4H-silicon carbide [P63mc], interstitial H neighboring a Cl-on-C substitution, k configuration on the C sublattice, M(q = +2) = 0 μ_B, M(q = +1) = 1 μ_B by HISS (remark: this method missed its lab check) => transition level above valence band (+2/+1) 2.64 eV, transition level below conduction band (+2/+1) 1.04 eV
baddeleyite-type hafnium oxide, interstitial N neighboring a Nb-on-Hf substitution, most stable configuration of each charge state by HSE (remark: not checked against measurements) => transition level above valence band (+2/0) 2.22 eV, pressure coefficient of the transition level's height above the valence band (+2/0) 9 meV/GPa, pressure coefficient of the transition level's depth below the conduction band (+2/0) -9 meV/GPa